Simulation summary

At the r²SCAN level, a (100) slab of monoclinic HfNb6Mo2 (No. 12) (9.8 Å thick film) shows a calculated E_g of 0.00 eV.
At the r²SCAN level, BaZnS2 (P42/m) shows an elastic modulus C44 of 18.18 GPa, a Hill-averaged Poisson ratio of 0.286, an isotropic aggregate V_P of 3.804 km/s, a speed of sound (shear waves, polycrystal) of 2.081 km/s and a θ_D from the mean sound velocity of 217.4 K.
According to HSE12, the (110) surface of Mg4Ga2N (I41/amd) (7.5 Å film) (remark: doubtful) has a DOS near E_F (about ±0.2 eV) of 0.330 states/eV per atom.
According to PET-MAD-S 1.6 (machine-learned potential), Bi_Sc in tetragonal Sc4ZrN4 (No. 87) (site fraction 1/16) has a substitutional energy of 6.26 eV.
According to LDA, the (100) surface of MgHg2Se3 (Imm2) (6.5 Å film) (remark: doubtful: it includes the strain energy of another functional's geometry) has a surface formation energy of 0.40 J/m².
At the PBEsol level, Bi4Al3GaO12 (P2) shows a CBM effective mass of 0.36 mₑ.
According to LDA, a neutral Y vacancy in Y4Sn3 (I-43d) (28-atom cell) has a DOS near E_F (about ±0.4 eV) of 0.589 states/eV per atom.
According to HSE06, cubic Pa3P4 (No. 220) has a DOS near E_F (about ±0.4 eV) of 0.773 states/eV per atom.
At the PBEsol level, rhombohedral Ba2InGa3O8 (No. 166) shows a CBM effective mass of 0.28 mₑ.
According to PET-OMat-S (machine-learned potential), V2Zn3HgGa2 (Fmmm) has an incompressibility of 107 GPa.
At the HSE06 level, Cs3PS3 (R3m) shows a calculated E_g of 3.31 eV.
According to MACE-MPA-0 (machine-learned potential), a neutral Ni vacancy (site 2 of 3) in Y2Ni4ZnAs3 (P-4m2) (30-atom cell, from the pure elements) has an E_form of 0.64 eV.
According to LDA, Hg_In in cubic AuInSn (No. 216) (site fraction 1/8) (remark: doubtful: it includes the strain energy of another functional's geometry) has a substitutional energy of 0.23 eV.
At the PBEsol level, a (101) slab of tetragonal BaSr2In3 (No. 123) (7.7 Å thick film) shows a work function φ of 2.98 eV.
According to HSE06, Ga_Al^{0} in a sheet of GaAlS3 (20-atom host supercell, chemical potentials taken from the elemental phases) has an E_form of 1.43 eV.
At the r²SCAN level, Pb_Al (site 2 of 3) in monoclinic TiCu6Al6 (No. 12) (site fraction 1/12) shows a substitutional energy of 2.00 eV.
According to r²SCAN, a (100) slab of monoclinic Ca2Pd2Bi (No. 15) (19.4 Å thick film) has a surface formation energy of 0.81 J/m².
According to r²SCAN+rVV10, Gd2S3-type yttria has a calculated direct band gap of 3.240 eV. Experiment gives Y2O3 (Ia-3) a band gap of 5.6 eV (approximate value).
At the SevenNet-0 (machine-learned potential) level, Rb_Cs in tetragonal CsCaHF2 (No. 123) (site fraction 1/8) shows a substitutional energy of 0.03 eV.
At the PBEsol+D3(BJ) level, a (11-20) slab of rhombohedral CdAlAsSe (No. 160) (8.2 Å thick film) (remark: doubtful: it includes the strain energy of another functional's geometry) shows a surface formation energy of 0.75 J/m².
According to r²SCAN, orthorhombic Ag3SiTe4 (No. 31) has an E_form of -0.09 eV per atom.
According to HSE06, a (10-10) slab of hexagonal Zn3S2Te (No. 186) (3.4 Å thick film) has a surface formation energy of 0.41 J/m².
According to r²SCAN, MgAg8In2 (C2/m) has an E_form of -0.07 eV per atom.
At the r²SCAN level, the (10-10) surface of Ti5Ta (P-62m) (13.0 Å film) shows a work function φ of 3.21 eV.
According to r²SCAN+rVV10, cubic Pd3S4 (No. 227) has a DOS near E_F (about ±0.4 eV) of 0.412 states/eV per atom.
At the r²SCAN level, cubic Ca2AuGa (No. 225) shows a length of lattice vector a of 7.254 Å.
According to PBEsol, orthorhombic SrCo2Ga5 (No. 71) has a length of lattice vector a of 3.964 Å, a b-axis length of 6.853 Å and a unit cell dimension c of 9.940 Å.
According to r²SCAN, a (110) slab of cubic Cs2AgIrCl6 (No. 225) (10.7 Å thick film) has a surface formation energy of 0.29 J/m².
According to r²SCAN, monoclinic Cu3ScIn2O6 (No. 12) has an incompressibility of 142 GPa.
According to rMS-RPBEl, Rh_i^{0} in tetragonal YRhBC (No. 129) (cell size N_atoms = 32) has a DOS near E_F (about ±0.4 eV) of 0.419 states/eV per atom.
At the HSE06 level, orthorhombic zinc metatitanate (ZnTiO3) (No. 36) shows a cell volume per atom of 10.5 Å3/atom.
According to r²SCAN+SOC, a (001) slab of tetragonal BaRh4Sn6 (No. 121) (4.8 Å thick film) has a work function φ of 4.59 eV.